At the r²SCAN shifted to the HSE06 gap level, TbDyO$_{2}$CN$_{2}$ (P3m1) (remark: 4f levels left out) shows an E$_{onset}$ (direct absorption, α = 1/μm) of 5.92 eV, a calculated onset–gap separation (E$_{onset}$ − E$_{gap}$) of 0.75 eV, an E$_{onset}$ (direct absorption, α = 10/μm) of 6.27 eV, an α$_{dir}$(589 nm) of 0.00 per μm and an ideal solar cell efficiency for a 0.5 μm thick absorber with direct absorption only of 0.0 %.
At the DFT (r2SCAN) level, Sn$_{4}$CuIr$_{3}$La$_{2}$ (P-4m2) shows a volume-normalized absorption cross section of a small nanosphere in water (400–700 nm) of 22 μm²/μm³ and a volume-normalized absorption cross section of a small nanosphere in water (700–1350 nm) of 7.0 μm²/μm³.
At the DFT (r2SCAN) level, SrSiN$_{2}$ (Cmce) shows a bulk modulus (K) of 114 GPa.
According to r²SCAN+rVV10, PuBiK$_{2}$Se$_{4}$ (P2/m) has a magnitude of the Pu spin magnetic moment with spin-orbit coupling of 4.65 μB and a total spin moment M$_{spin}$ with spin–orbit coupling (SOC) of 4.85 μB per formula unit.
According to DFT (r2SCAN), Al$_{3}$Cu$_{7}$Y$_{2}$ (P2/m) has an unscreened intraband plasma energy of 4.92 eV, a minimum unscreened ħω_p over polarizations of 4.36 eV, a ħω of the lowest plasmon of 13.95 eV, a plasmonic FOM (−Re ε/Im ε) at 633 nm of 0.93, a solar absorptance of an opaque sample of 34 % and a luminous transmittance of a 10 nm thick film of 46 %.
At the r²SCAN+rVV10 level, Na$_{2}$KAsS$_{4}$ (I-42m) shows an E(VB) − E(VB−1) of 0.00 eV.
At the DFT (r2SCAN) level, AuPt$_{3}$B (R-3m) shows a Pt–B nearest-neighbor distance of 2.15 Å and a Pt–Au nearest-neighbor distance of 2.82 Å.
At the DFT (r2SCAN) level, Li4SrBr6 (Cmcm) shows a calculated min. direct gap of 5.14 eV.
According to DFT (r2SCAN), LaMgN3 (P-1) has an imaginary part of the interband dielectric function at 0.5 eV of 23, an imaginary part of the interband dielectric function at 0.75 eV of 16, an imaginary part of the interband dielectric function at 1 eV of 9.2, an imaginary part of the interband dielectric function at 1.25 eV of 4.1, an imaginary part of the interband dielectric function at 1.5 eV of 2.7 and an imaginary part of the interband dielectric function at 2 eV of 1.4.
According to DFT (r2SCAN), Ho$_{2}$SmPmN$_{4}$ (P2/m) has an E(VB) − E(VB−1) of 0.00 eV.
At the r²SCAN+U+rVV10 level, NH$_{4}$CoPO$_{4}$·H$_{2}$O (Pnma) shows an abs(C$_{Q}$) for Co of 103 MHz, a maximum cobalt nuclear quadrupole resonance (NQR) frequency of 21.7 MHz, an electric field gradient V$_{zz}$ at P of -1.71 ×10²¹ V/m² and an asymmetry parameter of the electric field gradient at P of 0.83.
According to r²SCAN+rVV10, PaPb$_{2}$Rb$_{3}$Se$_{6}$ (C2/m) has an avg. Bader vol. (Rb) of 28.9 Å3, an avg. Bader vol. (Pb) of 26.5 Å3, an avg. Bader vol. (Pa) of 20.4 Å3 and an avg. Bader vol. (Se) of 37.9 Å3.